Computed values

Task: estimate the r2SCAN result for a nickel interstitial defect (Ni_{i}) in baddeleyite-type hafnium oxide (N↑ − N↓ equivalent to 1 μB at q = +1 and 0 μB at q = 0) (remark: a lower electronic state was found; one vibration describes it poorly; the host also self-traps holes; such values missed their lab check).
Answer: emission width at 0 K (hole capture at charge 0) 0.38 eV

Task: estimate the DD-r2SCAN result for a manganese atom occupying an aluminum lattice site (Mn_{Al}) in alpha-alumina (R-3c) (N↑ − N↓ equivalent to 4 μB at q = 0 and 5 μB at q = -1) (remark: such values missed their lab check).
Answer: emission width at 0 K (electron capture at charge 0) 0.82 eV and emission width at 0 K (hole capture at charge -1) 0.76 eV

Q: What does r2SCAN give for the carbon–bismuth complex (C_{Si}–Bi_{Si}) in c-silicon (N↑ − N↓ equivalent to 0 μB at q = +1 and 1 μB at q = 0) (remark: such values missed their lab check)?
A: The emission width at 0 K (electron capture at charge +1) is 0.11 eV.

Q: What does HISS give for the chlorine–carbon complex (Cl_{C}–C_{Si}) in 4H-silicon carbide (C_h–Si_k site pair, total magnetization 0 μ_B (q = +1) and 1 μ_B (q = 0)) (remark: such values missed their lab check)?
A: The emission width at 0 K (hole capture at charge 0) is 0.50 eV.